DFT results

crystal; space group; system; theory; remark; electron affinity χ [eV]
Pb2CdSeTe2; Imm2; (010) surface, 6.2 Å film; r2SCAN; -; 3.69
CsHO; Pnma; (110) face, 9.2 Å film; PBEsol; -; 0.84
Ca3STe2; P-3m1; (11-20) face, 8.6 Å film; PBEsol; -; 2.76
ZrSnS4; -; neutral tin on the zirconium site (SnZr) in a sheet, 36-atom cell; PBEsol; -; 5.53
PbFCl-type BaFI; -; (100) face, 4.6 Å film; BLYP; -; 2.16
MgAg2SiS4; I-42m; (100) face, 13.7 Å film; r2SCAN+D3(BJ); -; 4.87
Ag2InGaSe2Te2; C2; (100) surface, 9.3 Å film; PBEsol; doubtful: the cells may differ in a second way, such as a distortion that only some of them made, so their differences needn't come from the stated change; 3.98
SrAl2As2; P63/mmc; (11-20) face, 8.0 Å film; LDA; -; 3.45
Pt3PdSe8; -; sheet; HSE06; -; 4.64
Ba2RuO2Se2; C2/m; (010) face, 4.0 Å film; HSE12s; -; 3.01
ordered Mg0.4Cd0.6Se0.4Te0.6; Imm2; (010) face, 6.7 Å film; LDA; -; 4.05
Cs2Cd2SPo2; C2/m; (010) face, 11.8 Å film; BLYP; -; 2.49
B4PAs2Sb; R3m; (11-20) face, 8.5 Å film; HSE06; -; 4.46
Ga2SnTe; I-42d; (110) face, 13.1 Å film; LDA; -; 4.20
scandium(III) selenide; R-3m; sheet, 3 layers; TASK; -; 4.57
Tl2HfSe3; P21/m; (010) face, 4.0 Å film; PBEsol; -; 3.73